* AlCdAsS [R3m]: r2SCAN+rVV10 (remark: doubtful: it includes the strain energy of another functional's geometry) formation energy from the elements -0.75 eV per atom
* MnCrCaP2 [I-4m2], -1.5% biaxial strain in the (100) plane: SCAN+rVV10 magnetization M 0.73 μB/atom
* AlMg4 [Immm]: EAM (force field) average volume per atom 21.5 A^3/atom
* NaKCsSb [P-3m1], -3% uniaxial strain along [11-20]: DD-r2SCANH calculated minimum direct band gap 1.381 eV
* MgLaIr2Ge2 [P-3m1]: DFT (PBEsol) (remark: without LO-TO splitting) highest optical phonon frequency at Γ 337 cm^-1
* BiZr3 [P63/mmc]: DFT (PBEsol) N(E) within ~0.2 eV of EF 1.195 states/eV per atom
* W3NbSi8 [Pmmm]: HSE06 hybrid DFT calculated VBM–CBM gap 0.00 eV
* AlIn3N3Sb [Pmm2]: HSE06 hybrid DFT bulk modulus B 107 GPa
* GaIr2Sr2Ge [P4mm]: r2SCAN meta-GGA average volume per atom 23.4 A^3/atom
* IrLa2Ca [R3m], at 4 GPa: PET-OMat-S (machine-learned potential) average volume per atom 32.6 A^3/atom
* Ir3Rh3V2 [P-6m2]: PET-MAD-S 1.6 (machine-learned potential) lowest zone-centre optic mode frequency (negative when imaginary) 89.07 cm^-1
* Al3Rh2Mn [P4/mmm], on the lattice of MnCo2Al3: PET-OMat-S (machine-learned potential) lowest zone-centre optic mode frequency (negative when imaginary) 137.0 cm^-1